{"compound": "ordered Hf₀.₁₂₅Zr₀.₈₇₅Si", "space_group": "#5", "method": "PBE", "average volume per atom [Å3/atom]": 17.6}
{"compound": "(001)-oriented NaCl-type lanthanum antimonide surface", "system": "13.1 Å thin film", "method": "r2SCAN+D4", "remark": "doubtful", "mean density of states in a window of roughly ±0.2 eV centred on EF [states/eV per atom]": 0.046}
{"compound": "RuMnO4", "space_group": "Cmmm", "system": "(010) surface, 9.6 Å film", "method": "MACE-MPA-0 (machine-learned potential)", "surface energy γ [J m⁻²]": 0.33}
{"compound": "(10-10)-oriented As₂Ga₃P surface", "space_group": "#186", "system": "6.8 Å thin film", "method": "RPBE", "EA [eV]": 3.53}